First-principles data

Calculations on the NiIn6Bi2 (10-10) surface in P-62m, No. 189 (film 13.8 angstroms in thickness) with HSE06 hybrid DFT yield a calculated energy gap of 0.00 eV. Calculations on P substituting for Te in PbTe2 in I4/mcm (1 in 16) with r2SCAN meta-GGA yield a lattice parameter a of 6.964 Å, a lattice constant c of 8.257 Å, a ⟨dNN⟩ at the dopant site of 2.515 Å and a per-atom volume change ΔV/V0 of -1.304 %. With DFT (PBEsol), we obtain for the FeRhPd (100) surface in P4/nmm, No. 129 (film 6.7 angstroms in thickness) a density of states N(E) averaged over approximately EF ± 0.2 eV of 1.161 states/eV per atom, a spin polarization near the Fermi level of -11.12 % and a largest on-site spin moment of 3.073 μB. Calculations on BaMnPF in P4/nmm, No. 129 with HSE06 hybrid DFT yield a largest on-site spin moment of 4.471 μB. With r2SCAN meta-GGA, we obtain for Al3PAs2 in Imm2, No. 44 a mean atomic volume of 22.0 Å^3/atom. With SevenNet-0 (machine-learned potential), we obtain for the (11-20) surface of Pt2AuZn7 in P3m1 (4.3 Å film) a surface energy per unit area of 0.72 J m-2. With r2SCAN meta-GGA, we obtain for the Sn_Zn defect in zinc metasilicate in Ibam, No. 72 (1 out of 8) (remark: doubtful: it includes the strain energy of another functional's geometry) an energy of substitution of 1.72 eV. Calculations on InGaAl4Sb6 in Cm, No. 8 with PET-OMAD-S (machine-learned potential) yield a mean atomic volume of 29.9 Å^3/atom. With DFT (PBEsol), we obtain for Co2Ni2InSb in P-6m2 (remark: not the ground state) a density of states N(E) averaged over approximately EF ± 0.2 eV of 0.920 states/eV per atom, a spin polarization near the Fermi level of -41.67 %, a G_VRH of 47.95 GPa, an E_VRH of 130.9 GPa, a C11 of 236.2 GPa and a C12 of 156.8 GPa. With HSEsol+SOC, we obtain for the Ge2STe (110) surface in P2_1/m, No. 11 (film 9.9 angstroms in thickness) a conduction band minimum below the vacuum level of 4.23 eV. Calculations on the (100) surface of LaIrGeN in P4/nmm (10.1 Å film) with r2SCAN meta-GGA yield a density of states N(E) averaged over approximately EF ± 0.2 eV of 0.335 states/eV per atom. With optB86b-vdW, we obtain for the (100) surface of Mg3Hf2TiN6 in C2/m (19.8 Å film) a calculated energy gap of 0.93 eV. With HISS, we obtain for the neutral Fe_Sc defect in Sc2Fe3Ir in R-3m, No. 166 (24-site supercell) a density of states N(E) averaged over approximately EF ± 0.4 eV of 0.275 states/eV per atom, a spin polarization near the Fermi level of -0.62 %, a net spin magnetic moment per cell of 33.66 μB and a largest on-site spin moment of 3.411 μB. With PET-OMAD-S (machine-learned potential), we obtain for Sr2Ag6In in P-3m1, No. 164 (remark: without LO-TO splitting) a highest Γ-point phonon frequency of 164 1/cm. Calculations on the Al_Ga defect in Mg14InGa in P4/mmm, No. 123 (1 out of 4) with r2SCAN+SOC (remark: doubtful) yield a density of states N(E) averaged over approximately EF ± 0.4 eV of 0.349 states/eV per atom. Calculations on Al substituting for Ga (site 6 of 7) in InGa7PSb7 in Cm (1 in 14) with r2SCAN meta-GGA yield a calculated largest spacing between adjacent energy levels near the Fermi level of 0.454 eV and a calculated E_LUMO − E_HOMO of 0.454 eV. With HSE06 hybrid DFT, we obtain for Ta2Nb9 in C2/m, No. 12 a density of states N(E) averaged over approximately EF ± 0.4 eV of 1.196 states/eV per atom. With DFT (PBEsol), we obtain for SrHfZr2N4 in R3m, No. 160 a density of states N(E) averaged over approximately EF ± 0.4 eV of 0.239 states/eV per atom. With DFT (PBEsol), we obtain for the (010) surface of Zr2CoGa in P21/m (7.5 Å film) a density of states N(E) averaged over approximately EF ± 0.2 eV of 1.005 states/eV per atom. Calculations on the Cl_S defect (next to 2 Hf and 1 Zr) in a sheet of HfZrTiS6 (x_Cl = 3.33%) with DFT-LDA yield a net spin magnetic moment per cell of 0.977 μB and a largest on-site spin moment of 0.238 μB. Calculations on the neutral v_Ni defect in Y2IrNi3 in R-3m, No. 166 (24-site supercell, all Δμ = 0 relative to the elemental phases) with SevenNet-0 (machine-learned potential) yield a formation energy E_f of 1.52 eV. Calculations on the neutral Al_i defect in MoAl12 in Im-3, No. 204 (52-site supercell) with r2SCAN meta-GGA (remark: doubtful) yield a density of states N(E) averaged over approximately EF ± 0.4 eV of 0.299 states/eV per atom. With HSE12, we obtain for the Mg2Zn3S4Se (100) surface in I-4m2, No. 119 (film 3.9 angstroms in thickness) a calculated Eg (direct) of 4.188 eV. Calculations on a neutral Cd vacancy in LaPdCd in P31m (27-atom cell, from the pure elements) with PET-OMat-S (machine-learned potential) yield a formation energy E_f of 1.43 eV.